GGA-PBE gives Cd2Mg3S3Se3Zn (No. 8) a volume of 25.2 Å³ per atom.
PET-OMat-S (machine-learned potential) gives C2ReSc (No. 194) an elastic constant C44 of 178.9 GPa, a Poisson's ratio (Hill average) of 0.237, a longitudinal speed of sound in a polycrystal of 7.064 km/s, a transverse speed of sound in a polycrystal of 4.148 km/s and an elastic Debye temperature of 618.3 K.
GGA-PBE gives CdPbSSe (No. 156) (at the lattice parameters of CdHgSSe) a mean distance to the nearest neighbour of 2.546 Å and a mean distance from the Pb site to its 4 nearest neighbours of 2.740 Å.
GGA-PBEsol predicts that GaIn2Sb3 (No. 44) has a volume of 32.4 Å³ per atom.